Simulation summary

crystal, symmetry, system, method, remark, result
Bi₂FeAlO₆, "R3, No. 146", "Cd incorporated on the Bi sublattice (Cd_Bi) (site 2 of 2), 1/6 substitution", PBE+U, -, net spin magnetisation per cell 14 μ_B; maximum spin magnetic moment on a single atom 3.849 μ_B
TiRuIrAl, Cmm2, "neutral Ir-on-Ti antisite, under +3.6% of biaxial strain in the (110) plane, 32-atom cell", PBE, doubtful, net spin magnetisation per cell 0.010 μ_B; maximum spin magnetic moment on a single atom 0.002 μ_B
wulfenite (PbMoO₄), "I4₁/a, No. 88", "Nb incorporated on the Mo sublattice (Nb_Mo), 1/4 substitution", r2SCAN, "doubtful: the moment doesn't fit the electron count, so bands are partly filled on this k-mesh", net spin magnetisation per cell 0.695 μ_B; maximum spin magnetic moment on a single atom 0.067 μ_B
KBe2BO3F2, R32, "neutral F vacancy, 36-atom cell", PBE, -, net spin magnetisation per cell 1 μ_B; maximum spin magnetic moment on a single atom 0.067 μ_B
clinopyroxene MgGeO₃, -, "Li incorporated on the Mg sublattice (Li_Mg) (site 1 of 2), dopant: Li, 12.5%", PBE, -, net spin magnetisation per cell 1 μ_B; maximum spin magnetic moment on a single atom 0.220 μ_B
HfZrTi₂O₈, "Cmm2, No. 35", "P incorporated on the O sublattice (P_O) (site 2 of 4), dopant: P, 12.5%", r2SCAN, -, net spin magnetisation per cell 1 μ_B; maximum spin magnetic moment on a single atom 0.351 μ_B
BaSr4O5, Immm, "neutral O vacancy (site 3 of 3), 30-atom cell", PBEsol+D3(BJ), "doubtful: a missing or small moment may come from starting with too little spin, or none", net spin magnetisation per cell 0.000 μ_B; maximum spin magnetic moment on a single atom 0.000 μ_B
GaAlAsP, "I2₁2₁2₁, No. 24", "Ge incorporated on the As sublattice (Ge_As), 1/8 substitution", HSE06, doubtful, net spin magnetisation per cell 1 μ_B
Ta2O5, Cmmm, "P substituting for O (site 1 of 3), 20% P", r2SCAN, -, net spin magnetisation per cell 1 μ_B; maximum spin magnetic moment on a single atom 0.373 μ_B
Ge2TiSiN4O2, P1, "C substituting for N (site 2 of 4), 8.33% C", PBE, -, net spin magnetisation per cell 1 μ_B; maximum spin magnetic moment on a single atom 0.240 μ_B
TeSe₅, "P1, No. 1", "neutral H interstitial (Hᵢ), 36-site supercell", PBE+D3(BJ), "doubtful: the moment doesn't fit the electron count, so bands are partly filled on this k-mesh", net spin magnetisation per cell 0.749 μ_B; maximum spin magnetic moment on a single atom 0.153 μ_B
GeSi₃O₈, "P4̄, No. 81", "neutral Si vacancy defect (Vac_Si) (site 1 of 2), 24-site supercell", PBE, -, net spin magnetisation per cell 4 μ_B; maximum spin magnetic moment on a single atom 0.885 μ_B
Cu₄InGa₃O₈, "P2/m, No. 10", "Pd incorporated on the Cu sublattice (Pd_Cu) (site 2 of 2), dopant: Pd, 12.5%", r2SCAN, -, net spin magnetisation per cell 1 μ_B; maximum spin magnetic moment on a single atom 0.339 μ_B
MgCd₂ZnTe₄, "Amm2, No. 38", "Bi incorporated on the Te sublattice (Bi_Te) (next to 2 Cd, 1 Mg and 1 Zn), 1/16 substitution", PBEsol+U, "doubtful: the moment doesn't fit the electron count, so bands are partly filled on this k-mesh", net spin magnetisation per cell 0.515 μ_B; maximum spin magnetic moment on a single atom 0.184 μ_B
orthorhombic perovskite BaTiO₃, -, "vanadium incorporated on the Ti sublattice, 1/6 substitution", PBE, -, net spin magnetisation per cell 1.001 μ_B; maximum spin magnetic moment on a single atom 0.836 μ_B
Pb₂ZrTiO₆, "I4mm, No. 107", "vanadium incorporated on the Zr sublattice, 1/4 substitution", PBEsol, -, net spin magnetisation per cell 1 μ_B
In2Ga3PAs4, Cm, "neutral As-on-In antisite (next to 1 As and 3 P), 30-atom cell", rSCAN, doubtful, net spin magnetisation per cell 0.000 μ_B
HfZrSi2O8, I-4m2, "neutral Si vacancy (site 1 of 2), 36-atom cell", LDA, -, net spin magnetisation per cell 3.999 μ_B; maximum spin magnetic moment on a single atom 0.695 μ_B
tetragonal PbTiO₃, "P4mm, No. 99", "F incorporated on the O sublattice (F_O) (2-fold site), 1/18 substitution", optB88-vdW, doubtful, net spin magnetisation per cell 0.333 μ_B; maximum spin magnetic moment on a single atom 0.090 μ_B
HfGe2SiO8, P2, "neutral Ge vacancy (site 1 of 2), 24-atom cell", PBE, -, net spin magnetisation per cell 4 μ_B; maximum spin magnetic moment on a single atom 0.492 μ_B
CdZnSSe, "P3m1, No. 156", "Bi incorporated on the Se sublattice (Bi_Se) (next to 3 Cd and 1 Zn), 1/8 substitution", LDA, "doubtful: the moment doesn't fit the electron count, so bands are partly filled on this k-mesh", net spin magnetisation per cell 0.653 μ_B; maximum spin magnetic moment on a single atom 0.133 μ_B
K₂PdCl₄, "P4/mmm, No. 123", "neutral K vacancy defect (Vac_K), 28-site supercell", PBEsol, -, net spin magnetisation per cell 1 μ_B; maximum spin magnetic moment on a single atom 0.122 μ_B
CaPbMo₂O₈, "I4̄, No. 82", "Cl incorporated on the O sublattice (Cl_O) (site 1 of 2), dopant: Cl, 12.5%", SCAN, -, net spin magnetisation per cell 1 μ_B; maximum spin magnetic moment on a single atom 0.771 μ_B
Mo₃WS₈, "Imm2, No. 44", "Bi incorporated on the Mo sublattice (Bi_Mo) (site 2 of 2), 1/6 substitution", rVV10, doubtful, net spin magnetisation per cell 0.161 μ_B; maximum spin magnetic moment on a single atom 0.034 μ_B